DFT results

P$_{4}$O$_{9}$ (tetraphosphorus nonaoxide) (space group Pm), gap: own, wavelength: 589, thickness: 500
functional: r²SCAN with independent particles and r²SCAN's gap
variation of the optical absorption onset with polarisation: 1.57 eV
absorption coefficient at 589 nm: 0.00 per μm
theoretical maximum solar cell efficiency for a film 500 nm thick: 0.0 %
high-frequency dielectric constant ε$_{∞}$ in the independent-particle approximation: 2.99
V-number: 29.8

WNbK$_{3}$O$_{7}$ (space group Cm)
functional: r2SCAN meta-GGA
average volume per atom: 14.3 Å3/atom

AuS (gold monosulfide) (space group C2/m)
functional: HSE06 hybrid DFT
calculated band gap: 0.00 eV

ZrBrCl (space group C2/m)
functional: r2SCAN meta-GGA
enthalpy of formation: -1.72 eV atom⁻¹

AlPdMgLi (space group F-43m)
functional: r2SCAN meta-GGA
calculated band gap: 0.00 eV

LaI$_{2}$ (lanthanum diiodide) (space group I4/mmm)
functional: r2SCAN meta-GGA
plasma energy ħω_p (r2SCAN): 2.35 eV
ρ(300 K) for 8 nm × 8 nm wire from r2SCAN: 59.5 micro-ohm cm
ρ$_{ph}$(77 K) from Ziman's formula with r2SCAN: 13.95 micro-ohm cm
phonon-limited temperature coefficient of resistivity α (r2SCAN, 300 K): 0.34 % per K
Drude momentum relaxation time at T = 300 K calculated with r²SCAN: 13.4 fs
resistivity anisotropy ρ$_{max}$/ρ$_{min}$ (r2SCAN): 24.33

Cu$_{5}$LiP$_{2}$ (space group Immm)
functional: r2SCAN meta-GGA
lowest principal value of ρ$_{e}$-ph at 300 K from the r2SCAN functional: 11.46 micro-ohm cm

BiHg2Cl5 (space group Pmc21)
functional: r2SCAN meta-GGA
ε$_{inf}$: 4.24
lowest Γ-point optical vibrational wavenumber: -22 cm-1
highest Γ-point phonon frequency including LO–TO splitting: 299 cm-1

LaBa$_{2}$N$_{2}$Cl (space group Pc)
functional: HSE06 hybrid DFT
calculated band gap: 1.98 eV

ZrMg (space group P4/mmm)
functional: r2SCAN meta-GGA
net magnetization: 0.00 Bohr magnetons per atom

ZrSe2S (space group P21/m)
functional: r²SCAN+rVV10
electron DOS mass: 1.16 m_0
smallest principal value of the conduction-band effective mass tensor: 0.12 m_0
electron effective mass in the heaviest direction: 4.85 m_0
splitting between the lowest and next conduction bands at the conduction band minimum: 0.30 eV
hole DOS mass: 3.80 m_0
smallest principal effective mass of holes: 0.53 m_0

TaOF$_{3}$ (tantalum oxytrifluoride) (space group Cmcm)
functional: r²SCAN, of the electrons alone
birefringence: 0.260
refractive index n: 1.763

Zn$_{2}$S$_{2}$O$_{4}$ (space group C2/m)
functional: r2SCAN meta-GGA
ρ: 3.54 g/cc
cohesion energy: 3.89 eV atom⁻¹

Cd$_{2}$Zr$_{3}$ (space group I4/mmm)
functional: r2SCAN meta-GGA
remark: the magnetic order is undecided
net magnetization: 0.15 Bohr magnetons per atom

LaOs2Ge7 (space group Cmmm)
functional: r2SCAN meta-GGA
enthalpy of formation: -0.14 eV atom⁻¹

L12 yttrium trialuminide (space group Pm-3m)
functional: BEEF-vdW
calculated band gap: 0.00 eV